Calculated properties

crystal & functional & work of separation W_sep [J/m2] & shortest interfacial contact distance [Å] & junction contact potential [eV] \\
\hline
Im-3m Li(100) on Fd-3m MgCu2(100) & r2SCAN+rVV10 & 1.94 & 2.56 & -1.24 \\